unsupported 8-cation-layer (011) slab cleaved from ferroelectric o-Hf0.5Zr0.5O2 (Pca21), polar axis c, Hf and Zr in alternate planes, with 1 × (F⁻ added on the positive face and O replaced by F on the negative face) per 37 Å² cell / HSE06 on r2SCAN+rVV10 geometries (remark: not checked against measurements; the k-mesh can miss a band edge) / E_vac − E_CBM(bulk) at the positive polar face 3.75 eV / electron affinity (EA) based on the bulk conduction band edge, on the face with negative polarisation charge 1.55 eV
a free-standing (010) film of 5 cation layers cut from polar orthorhombic (Pca21) HfO2, polar axis c, bare / one-shot HSE06 on r2SCAN+rVV10 orbitals and geometries (remark: not checked against measurements; it may have no barrier to the lower form; only metastable; the k-mesh can miss a band edge) / electron affinity (EA) from the bulk conduction band minimum, higher-vacuum-level face 2.32 eV / bulk-referenced electron affinity (lower-vacuum-level side) 2.25 eV
unsupported (-101) nanosheet comprising 8 cationic layers of m-ZrO2 (P21/c), with 3 H2O taken up on each face per 35 Å² cell / r2SCAN+rVV10 (remark: not checked against measurements; sensitive to the arrangement of H; the k-mesh can miss a band edge) / mean electron affinity χ of the two faces, referenced to the bulk conduction band minimum 2.25 eV